First-principles data

* amorphous SiO<sub>2</sub> bearing 4.1 OH groups per square nanometer, surface O atom (bonded to H and Si, and to Hf of the adsorbate; donating an H bond to O; 0.8 Å below the adsorbate-free surface's top heavy atom) beside the adsorbed product of the step O-H* + HfCl4 → O-HfCl3* + HCl, areal coverage of 0.69 per square nanometer: HSE06 ΔSCF on r²SCAN+rVV10 geometries (remark: its lab check passed, but had no case like this; one small patch, and a learned potential made the glass; the surface is metastable, as it has a lower form; the product may have lower forms) O 1s core ionization energy (relative to the vacuum level of the surface with no adsorbate, calibrated using one experimental peak) 539.61 eV, oxygen 1s core-electron binding energy shift (ΔCEBE) from the same level in the substrate 1.44 eV
* HfO<sub>2</sub>(-111) (monoclinic, fluorinated, F coverage 18.3 nm⁻²), surface O atom (bonded to 3 Hf; 4.6 Å below the adsorbate-free surface's top heavy atom; one of 3 alike) beside reacted F2 (split into 2 × F (on Hf)), areal coverage of 0.76 per square nanometer: HSE06 ΔSCF on r²SCAN+rVV10 geometries (remark: its lab check passed, but had no case like this; the surface is metastable, as it has a lower form; other products may be lower) O 1s core ionization energy (relative to the vacuum level of the surface with no adsorbate, calibrated using one experimental peak) 537.50 eV, oxygen 1s core-electron binding energy shift (ΔCEBE) from the same level in the substrate -0.44 eV